Computed values

* tetragonal SrRhH8 in I4mm, no. 107: DFT-r2SCAN Bader charge of H -0.22 e